First-principles data

r²SCAN run on orthorhombic InGa₂N₂As (Imm2), Vac_Ga× (next to 2 N), 30-site supercell finished: displacement d_max of the most displaced host atom = 1.577 Å
r²SCAN run on Pb6Sn2Se7Te (Pm), neutral Sn interstitial, 32-atom cell (remark: doubtful: the result may have an error that comes from the set-up or the analysis) finished: displacement d_max of the most displaced host atom = 2.730 Å
r²SCAN run on tetragonal Ag₂Al₅ (I4/mmm), Nᵢ×, 35-site supercell finished: displacement d_max of the most displaced host atom = 0.129 Å
r²SCAN run on CrSnO2 (P63/mmc), neutral Cr interstitial, 32-atom cell finished: displacement d_max of the most displaced host atom = 0.375 Å
r²SCAN run on triclinic HfTiNi₂Si₈ (P1), Vac_Si× (site 1 of 8), 36-site supercell finished: displacement d_max of the most displaced host atom = 2.427 Å
HSE run on rhombohedral Cd₃ZnSTe₃ (R3m), Teᵢ×, 32-site supercell finished: displacement d_max of the most displaced host atom = 1.224 Å
r²SCAN run on tetragonal HfPdCu (P4/nmm), Hᵢ×, 24-site supercell finished: displacement d_max of the most displaced host atom = 0.055 Å
r²SCAN run on BaPbHf2O6 (Amm2), neutral O vacancy (4-fold site), 40-atom cell finished: displacement d_max of the most displaced host atom = 0.717 Å